{"formula": "tetragonal Au2Cu", "sg": "I4/mmm", "case": "(001) facet, 17.2 Å thin film", "xc": "r²SCAN", "average nearest-neighbor distance [Å]": 2.679, "vertical distance between the film's topmost and bottommost nuclei [Å]": 15.12, "minimum atomic pair distance r_min [Å]": 2.662}
{"formula": "PdAl3", "sg": "Pnma", "case": "(100) surface, 10.1 Å film", "xc": "PET-OMAD-S (machine-learned potential)", "remark": "doubtful: the cells may differ in a second way, such as a distortion that only some of them made, so their differences needn't come from the stated change", "γ_surf [J/m²]": 1.4}
{"formula": "hexagonal Hf5Si4", "sg": "P63/mcm", "xc": "r2SCAN+SOC", "E_f [eV per atom]": -0.8}
{"formula": "hexagonal SrNi3Al2", "sg": "P6/mmm", "case": "Zn_Al, on 1 of 12 sublattice sites", "xc": "r2SCAN+SOC", "ΔE_sub [eV]": 0.6}
{"formula": "monoclinic CaPdGe", "sg": "P21/c", "case": "(010) facet, 11.4 Å thin film", "xc": "r2SCAN+rVV10", "γ_surf [J/m²]": 1.3}
{"formula": "rhombohedral Ba4N2HBr", "sg": "R-3m", "case": "neutral Vac_H, pure-element reservoirs, 32-atom supercell", "xc": "GGA-PBEsol", "ΔEf [eV]": 1.0}
{"formula": "tetragonal Ba2MgZn3Al4", "sg": "P-4m2", "case": "neutral Zn_Al (site 1 of 3), pure-element reservoirs, 30-atom supercell", "xc": "r²SCAN", "ΔEf [eV]": 0.3}
{"formula": "rhombohedral Au6AgSn8", "sg": "R-3", "case": "(0001) facet, 12.5 Å thin film", "xc": "PET-OMat-S (machine-learned potential)", "γ_surf [J/m²]": 0.2}
{"formula": "tetragonal LaY3Ag2", "sg": "P4/mmm", "xc": "SOGGA", "V/N [Å³/atom]": 26}
{"formula": "tetragonal ordered Ge0.7Si0.3", "sg": "I-4m2", "case": "In_Ge (site 3 of 4), on 1 of 21 sublattice sites", "xc": "GGA-PBEsol", "ΔE_sub [eV]": 0.8}
{"formula": "rhombohedral FrKCl2", "sg": "R-3m", "xc": "GGA-PBEsol", "effective mass of electrons [m_0]": 0.38}
{"formula": "monoclinic Ca2Pt2GaSn3", "sg": "Cm", "case": "neutral Vac_Ga, pure-element reservoirs, 32-atom supercell", "xc": "r2SCAN+SOC", "remark": "doubtful: it includes the strain energy of another functional's geometry", "ΔEf [eV]": 1.0}
{"formula": "orthorhombic Bi2SbAu3F18", "sg": "Immm", "xc": "GGA-PBEsol", "average distance between Bi and its 6 nearest neighbours [Å]": 2.246}
{"formula": "orthorhombic ordered In0.75Al0.25Sb", "sg": "Amm2", "xc": "HSE", "calculated energy gap [eV]": 0.6}
{"formula": "triclinic In4Al3AsSb6", "sg": "P1", "case": "neutral Vac_Sb (site 2 of 6), pure-element reservoirs, 28-atom supercell", "xc": "BEEF-vdW", "remark": "doubtful: it includes the strain energy of another functional's geometry", "ΔEf [eV]": 2.1}
{"formula": "rhombohedral Ba2AuO2Br", "sg": "R-3m", "xc": "HSE", "calculated max. energy gap near EF [eV]": 3.549, "calculated energy separation between the highest filled and lowest empty states [eV]": 3.549}
{"formula": "rhombohedral NaLa2TaO6", "sg": "R3", "case": "neutral Na_La (site 1 of 2), supercell of 30 atoms", "xc": "B3PW91", "net spin magnetisation per cell [Bohr magnetons]": 2}
{"formula": "cubic NbPtCu4", "sg": "F-43m", "case": "neutral Vac_Pt, supercell of 24 atoms", "xc": "HSE", "remark": "doubtful: the average over energy may be far from the value at the Fermi level itself, and can even change the other way", "density of states within about 0.4 eV of the Fermi energy [states/eV per atom]": 0.370}
{"formula": "tetragonal Ti2W", "sg": "I4/mmm", "case": "neutral B_i, supercell of 27 atoms", "xc": "r²SCAN", "density of states within about 0.4 eV of the Fermi energy [states/eV per atom]": 1.228}
{"formula": "Heusler ScPt2In", "case": "(110) facet, 9.2 Å thin film", "xc": "BLYP", "workfunction [eV]": 3.5}
{"formula": "MgZrRhIn", "sg": "F-43m", "xc": "HSE12s", "calculated max. energy gap near EF [eV]": 0.610, "calculated energy separation between the highest filled and lowest empty states [eV]": 0.610}
{"formula": "Li2PtH6", "sg": "Fm-3m", "case": "(111) surface, 11.4 Å film", "xc": "optB88-vdW", "VBM depth below vacuum [eV]": 6.5}
{"formula": "MoPt", "sg": "Pmma", "xc": "MACE-MPA-0 (machine-learned potential)", "E_f [eV per atom]": -0.3}
{"formula": "tetragonal RhGa4", "sg": "P-421c", "case": "(101) facet, 7.9 Å thin film", "xc": "GGA-PBEsol", "workfunction [eV]": 3.9}